Task: estimate the PBE+D3(BJ) result for a sheet of Bi2Sb4Te9 (Cm) (1 layer).
Answer: cleavage energy E$_{cl}$ 0.45 J/m2

Task: estimate the PBE+D3(BJ) result for an atomically thin sheet of monoclinic ReMoS$_{2}$Te$_{2}$ (Cm, no. 8) (number of layers: 1).
Answer: cleavage energy E$_{cl}$ 0.73 J/m2

Task: estimate the PBE+D3(BJ) result for an atomically thin sheet of monoclinic ordered InTe$_{0.25}$Se$_{0.25}$S$_{0.5}$ (Cm, no. 8) (thickness of 2 layers).
Answer: cleavage energy E$_{cl}$ 0.28 J/m2

Q: What does PET-MAD-S 1.6+D3(BJ) (machine-learned potential) give for an atomically thin sheet of CdI2-type SnSe$_{2}$ (thickness of 3 layers)?
A: The cleavage energy E$_{cl}$ is 0.31 J/m2.

Q: What does PET-MAD-S 1.6+D3(BJ) (machine-learned potential) give for an atomically thin sheet of rhombohedral Bi$_{2}$Te$_{3}$ (R-3m, no. 166) (thickness of 3 layers)?
A: The cleavage energy E$_{cl}$ is 0.33 J/m2.

Task: estimate the PET-MAD-S 1.6+D3(BJ) (machine-learned potential) result for an atomically thin sheet of orthorhombic IrTaTe$_{4}$ (Pmn2$_{1}$, no. 31) (thickness of 2 layers).
Answer: cleavage energy E$_{cl}$ 0.45 J/m2

Task: estimate the rev-vdW-DF2 result for an atomically thin sheet of monoclinic ordered GeS$_{0.5}$Se$_{0.5}$ (P2$_{1}$/m, no. 11) (thickness of 3 layers).
Answer: cleavage energy E$_{cl}$ 0.51 J/m2

Task: estimate the PBEsol+D3 result for an atomically thin sheet of monoclinic In$_{3}$Se$_{2}$S (Cm, no. 8) (number of layers: 1).
Answer: cleavage energy E$_{cl}$ 0.40 J/m2